r2SCAN meta-GGA predicts that vacancy-mediated nickel diffusion in cubic Al [Fm-3m, cubic] (on Al's site, paired with a vacancy of Al) has a m_Ni at the TS of 0 μ_B, a V_rel (saddle point) of -6.5 Å3 and a closest Ni-Al contact in the saddle-point configuration of 2.33 angstrom. r2SCAN meta-GGA predicts that Ni substituting for Al at the (110) antiphase boundary in cubic RhAl [Pm-3m, cubic] (with a shift of 1/2[1-11], after sliding sideways from the ideal structure) has a m_Ni at the fault-plane nearest site of 0.95 μ_B and a magnetic moment of Ni far from the fault of 0.81 μ_B.